First-principles data

[PBE0-D3(BJ) on r2SCAN+rVV10 geometries] amorphous GeS2, reaction Ge-S + H2S → Ge-SH + H-S of one molecule with one Ge-S bond, at one 2.15 Å bond picked for a low transition state, with the attacked Ge bonded to 3 S, and the leaving S to 2 Ge at an angle of 105° to the bond (remark: a learned potential made the glass): calculated Γ-point band gap of the cell before the molecule is introduced = 2.79 eV, calculated supercell band gap at Γ with the unreacted molecule nearby = 3.06 eV
[PBE0-D3(BJ) on r2SCAN+rVV10 geometries] borophosphosilicate glass (Si28B6P4O75, B:P:Si = 3:2:14), reaction Si-O + HCl → Si-Cl + H-O of one molecule with one Si-O bond, single typical site: bond length 1.61 Å, Si under attack with 4 O neighbors, departing O with 2 Si neighbors and a bond angle of 147° (remark: the glass is a bond-switching model): calculated Γ-point band gap of the cell before the molecule is introduced = 7.63 eV, calculated supercell band gap at Γ with the unreacted molecule nearby = 7.72 eV, calculated cell bandgap at the Γ point after the reaction = 7.58 eV
[PBE0-D3(BJ) on r2SCAN+rVV10 geometries] amorphous Zr2Al2O7, reaction Zr-O + NH3 → Zr-NH2 + H-O of one molecule with one Zr-O bond, at one 2.17 Å bond picked for a low transition state, with the attacked Zr bonded to 7 O, and the leaving O to 1 Al and 2 Zr at angles of 99° and 138° to the bond (remark: a learned potential made the glass; the attacked bond doesn't fully break): calculated band gap Eg at Γ for the transition structure = 5.40 eV, calculated cell bandgap at the Γ point after the reaction = 5.52 eV
[PBE0-D3(BJ) on r2SCAN+rVV10 geometries] Hf2Si2O5N2 in non-crystalline form, reaction Si-N + H2 → Si-H + H-N of one molecule with one Si-N bond, single site selected for low ETS, d(Si–N) = 1.71 Å, attacked Si bonded to 2 O + 2 N, leaving N to 1 Si + 3 Hf at θ = 84°, 123°, 134° from this bond (remark: a learned potential made the glass; the attacked bond doesn't fully break): calculated cell bandgap at the Γ point after the reaction = 4.78 eV
[PBE0-D3(BJ) on r2SCAN+rVV10 geometries] ZnSnO3 in non-crystalline form, reaction Zn-O + NH3 → Zn-NH2 + H-O of one molecule with one Zn-O bond, at one 1.96 Å bond picked for a low product, with the attacked Zn bonded to 4 O, and the leaving O to 3 Zn and 1 Sn at angles of 98°, 109° and 148° to the bond (remark: a learned potential made the glass; the attacked bond doesn't fully break): calculated band gap Eg at Γ for the transition structure = 3.09 eV, calculated cell bandgap at the Γ point after the reaction = 3.07 eV
[PBE0-D3(BJ) on r2SCAN+rVV10 geometries] GeSe in non-crystalline form, reaction Ge-Ge + NH3 → Ge-NH2 + H-Ge of one molecule with one Ge-Ge bond, for one 2.64 Å bond taken as typical, between an attacked Ge with 2 Se and 1 Ge nearest neighbours and a leaving Ge with 2 Se and 2 Ge at 109°, 111° and 131° to the bond (remark: a learned potential made the glass): calculated Γ-point band gap of the cell before the molecule is introduced = 1.99 eV, calculated supercell band gap at Γ with the unreacted molecule nearby = 1.89 eV, calculated band gap Eg at Γ for the transition structure = 1.87 eV, calculated cell bandgap at the Γ point after the reaction = 1.89 eV